Formula  Symmetry  Functional  Result
LaTeF  P4/nmm  HSE06 hybrid DFT  calculated E_g^dir 1.104 eV
CaSnI4  C2/m  r²SCAN+rVV10  lowest zone-center optical phonon frequency (negative if imaginary) 33.47 cm⁻¹